When Li₂TaNbO₆ (R3̄, rhombohedral) (-1.2% axial strain in the [0001] direction) is calculated with GGA-PBEsol, the calculated Eg^dir is 2.955 eV.